First-principles data

RPBE predicts that migration of Sn atoms through the bulk ruthenium lattice (remark: the same calculation in r2SCAN missed its lab check) has a migration energy of the substitutional tin–ruthenium vacancy complex of 2.34 eV.